monoclinic Pb₄Zr₃TiO₁₂ (031) (Pm, No. 6); DFT-r2SCAN; specific surface energy 0.97 J m-2
WPt3 (Pmmn), (201) surface; DFT-r2SCAN; specific surface energy 2.16 J m-2
orthorhombic CaLu₂O₄ (201) (Pnma, No. 62); DFT-r2SCAN (remark: may be polar); specific surface energy 1.38 J m-2
orthorhombic WCoB (210) (Pnma, No. 62), nonmagnetic calculation; DFT-r2SCAN; specific surface energy 3.41 J m-2
Tl6SiCS7 (R3), (3-2-12) surface; r2SCAN+rVV10 (remark: perhaps lowered by a distortion); specific surface energy 0.28 J m-2
triclinic Cu₃Ge₂Nb₂O₁₂ (001) (P1̄, No. 2); r2SCAN+U; specific surface energy 0.54 J m-2
monoclinic CsAgHfTe₂S (101̄) (P2₁/m, No. 11); r2SCAN+rVV10; specific surface energy 0.34 J m-2
HfTa2C2 (R-3m), (01-15) surface; DFT-r2SCAN; specific surface energy 2.30 J m-2
tetragonal Hf₉V₁₁Si₁₀ (102) (P4, No. 75); DFT-r2SCAN; specific surface energy 2.76 J m-2
cubic B₈SbAs₇ (100) (F4̄3m, No. 216); DFT-r2SCAN (remark: may be polar); specific surface energy 1.47 J m-2
LaNi4B (P6/mmm), (10-11) surface, no spin; DFT-r2SCAN; specific surface energy 1.75 J m-2
monoclinic LiRhSi₂O₆ (221̄) (C2/c, No. 15); DFT-r2SCAN (remark: perhaps lowered by a distortion); specific surface energy 1.51 J m-2